Simulation summary

Q: What does r2SCAN give for Pd3Al7 (Im-3m)?
A: The reflectivity at 450 nm is 55 %, the reflectivity at 550 nm is 59 %, the reflectivity at 633 nm is 56 % and the reflectivity at 650 nm is 55 %.

Q: What does r2SCAN give for NiPtZnIn (F-43m)?
A: The reflectivity at 450 nm is 47 %, the reflectivity at 550 nm is 52 %, the reflectivity at 633 nm is 43 % and the reflectivity at 650 nm is 44 %.

Q: What does r2SCAN give for TmIr2 (Fd-3m)?
A: The reflectivity at 450 nm is 66 %, the reflectivity at 550 nm is 67 %, the reflectivity at 633 nm is 66 % and the reflectivity at 650 nm is 65 %.

Task: estimate the r2SCAN result for AlRuSc2 (#123).
Answer: reflectivity at 450 nm 50 %, reflectivity at 550 nm 50 %, reflectivity at 633 nm 51 % and reflectivity at 650 nm 51 %

Task: estimate the r2SCAN result for Al2Au2MgSr (#164).
Answer: reflectivity at 450 nm 53 %, reflectivity at 550 nm 54 %, reflectivity at 633 nm 62 % and reflectivity at 650 nm 61 %

Task: estimate the r2SCAN result for Ag3AlPd4 (#139).
Answer: reflectivity at 450 nm 55 %, reflectivity at 550 nm 60 %, reflectivity at 633 nm 60 % and reflectivity at 650 nm 60 %

Task: estimate the r2SCAN result for IrNi2Ru (#119).
Answer: reflectivity at 450 nm 74 %, reflectivity at 550 nm 76 %, reflectivity at 633 nm 77 % and reflectivity at 650 nm 77 %

Task: estimate the r2SCAN result for La2Pt3ZnGa4 (P-4m2).
Answer: reflectivity at 450 nm 50 %, reflectivity at 550 nm 55 %, reflectivity at 633 nm 57 % and reflectivity at 650 nm 58 %

Task: estimate the r2SCAN result for Ni4ScSi4Zr2 (#71).
Answer: reflectivity at 450 nm 49 %, reflectivity at 550 nm 47 %, reflectivity at 633 nm 51 % and reflectivity at 650 nm 51 %

Q: What does r2SCAN give for BaGe3Zn4 (#123)?
A: The reflectivity at 450 nm is 55 %, the reflectivity at 550 nm is 53 %, the reflectivity at 633 nm is 53 % and the reflectivity at 650 nm is 53 %.

Q: What does r2SCAN give for Au4CaGe2 (#12)?
A: The reflectivity at 450 nm is 58 %, the reflectivity at 550 nm is 61 %, the reflectivity at 633 nm is 62 % and the reflectivity at 650 nm is 62 %.

Q: What does r2SCAN give for Cu2Si3Y3 (#63)?
A: The reflectivity at 450 nm is 40 %, the reflectivity at 550 nm is 46 %, the reflectivity at 633 nm is 48 % and the reflectivity at 650 nm is 48 %.

Task: estimate the r2SCAN result for AgLa2Mg (#123).
Answer: reflectivity at 450 nm 51 %, reflectivity at 550 nm 55 %, reflectivity at 633 nm 60 % and reflectivity at 650 nm 61 %

Task: estimate the r2SCAN result for TiNbZn2 (P4/mmm).
Answer: reflectivity at 450 nm 51 %, reflectivity at 550 nm 51 %, reflectivity at 633 nm 49 % and reflectivity at 650 nm 49 %

Q: What does r2SCAN give for Ti4CSb2P (P-3m1)?
A: The reflectivity at 450 nm is 47 %, the reflectivity at 550 nm is 44 %, the reflectivity at 633 nm is 54 % and the reflectivity at 650 nm is 56 %.

Task: estimate the r2SCAN result for CIrLa (#131).
Answer: reflectivity at 450 nm 38 %, reflectivity at 550 nm 47 %, reflectivity at 633 nm 54 % and reflectivity at 650 nm 53 %

Task: estimate the r2SCAN result for PtYZn11 (#12).
Answer: reflectivity at 450 nm 56 %, reflectivity at 550 nm 58 %, reflectivity at 633 nm 66 % and reflectivity at 650 nm 67 %

Q: What does r2SCAN give for Ga2In6Sn (#12)?
A: The reflectivity at 450 nm is 89 %, the reflectivity at 550 nm is 89 %, the reflectivity at 633 nm is 89 % and the reflectivity at 650 nm is 89 %.

Task: estimate the r2SCAN result for La3Rh2B2N3 (I4/mmm).
Answer: reflectivity at 450 nm 37 %, reflectivity at 550 nm 40 %, reflectivity at 633 nm 36 % and reflectivity at 650 nm 35 %

Q: What does r2SCAN give for La2Cu2AsO2S (P4mm)?
A: The reflectivity at 450 nm is 22 %, the reflectivity at 550 nm is 22 %, the reflectivity at 633 nm is 17 % and the reflectivity at 650 nm is 16 %.

Task: estimate the r2SCAN result for In5Ni2Sc4 (#10).
Answer: reflectivity at 450 nm 48 %, reflectivity at 550 nm 51 %, reflectivity at 633 nm 55 % and reflectivity at 650 nm 56 %

Task: estimate the r2SCAN result for Ca2MgSn (#225).
Answer: reflectivity at 450 nm 63 %, reflectivity at 550 nm 54 %, reflectivity at 633 nm 48 % and reflectivity at 650 nm 47 %

Q: What does r2SCAN give for Nb12SbSn3 (#47)?
A: The reflectivity at 450 nm is 54 %, the reflectivity at 550 nm is 54 %, the reflectivity at 633 nm is 57 % and the reflectivity at 650 nm is 57 %.

Task: estimate the r2SCAN result for In2La5Ru (#55).
Answer: reflectivity at 450 nm 52 %, reflectivity at 550 nm 55 %, reflectivity at 633 nm 54 % and reflectivity at 650 nm 54 %